First-principles data

r2SCAN meta-GGA predicts that the (211) surface of beta-FeB in Pnma has an E_surf of 2.41 J/m². r2SCAN meta-GGA gives W10Ge10Si9 in C2/m, #12 an enthalpy of formation of -0.08 eV per atom. HSE06+D3 predicts that 3R-zirconium dichloride has a theoretical direct band gap of 2.09 eV, a theoretical E_gap with SO coupling of 1.35 eV, a density ρ of 4.41 g/cm^3 and an energy relative to competing phases of -111 meV per atom. r2SCAN meta-GGA gives Mg3HfBe2B26 in P-1, #2 a magnetic moment of 0.00 μB/atom.